First-principles data

compound & symmetry & theory & result \\
\hline
TaSeBr & C2/m & r²SCAN+rVV10 & maximum ρλ over the transport axes 124 ×10⁻¹⁶ Ω m² \\
Pd4Ag3Au2 & C2/m & r2SCAN meta-GGA & maximum ρλ over the transport axes 16.4 ×10⁻¹⁶ Ω m² \\
hexagonal PuGa$_{3}$ & - & r2SCAN meta-GGA & maximum ρλ over the transport axes 32.2 ×10⁻¹⁶ Ω m² \\
Ni9 Rh1 V2 & No. 123 & r2SCAN meta-GGA & maximum ρλ over the transport axes 57.0 ×10⁻¹⁶ Ω m² \\
Mn1 Sc6 Sn2 & No. 189 & r2SCAN meta-GGA & maximum ρλ over the transport axes 64.6 ×10⁻¹⁶ Ω m²; spin polarisation of the current -15 % \\
CoNi2CuN & P4/mmm & r2SCAN meta-GGA & maximum ρλ over the transport axes 17.0 ×10⁻¹⁶ Ω m²; spin polarisation of the current 25 % \\
Nb5 Pt1 Ti6 & No. 71 & r2SCAN meta-GGA & maximum ρλ over the transport axes 11.3 ×10⁻¹⁶ Ω m² \\
Na3NiMn3S8 & R-3m & r2SCAN meta-GGA & maximum ρλ over the transport axes 118 ×10⁻¹⁶ Ω m²; spin polarisation of the current 13 % \\
Ag5 Cu1 Zn2 & No. 38 & r2SCAN meta-GGA & maximum ρλ over the transport axes 11.7 ×10⁻¹⁶ Ω m² \\
Al1 Ca2 O1 Sc1 & No. 123 & r2SCAN meta-GGA & maximum ρλ over the transport axes 110 ×10⁻¹⁶ Ω m² \\
Pt1 Sc1 Si1 & No. 189 & r2SCAN meta-GGA & maximum ρλ over the transport axes 24.4 ×10⁻¹⁶ Ω m² \\
Fe2 Ge4 In1 Y4 & No. 12 & r2SCAN meta-GGA & maximum ρλ over the transport axes 43.7 ×10⁻¹⁶ Ω m²; spin polarisation of the current -4 % \\
Ba8Pd5Au & I-4 & r2SCAN meta-GGA & maximum ρλ over the transport axes 39.4 ×10⁻¹⁶ Ω m² \\
CaMgZn & P4/nmm & r2SCAN meta-GGA & maximum ρλ over the transport axes 27.7 ×10⁻¹⁶ Ω m² \\
As1 Ca2 Pd1 & No. 11 & r2SCAN meta-GGA & maximum ρλ over the transport axes 79.5 ×10⁻¹⁶ Ω m² \\
Hf3Zr2Pt2 & C2/m & r2SCAN meta-GGA & maximum ρλ over the transport axes 28.7 ×10⁻¹⁶ Ω m² \\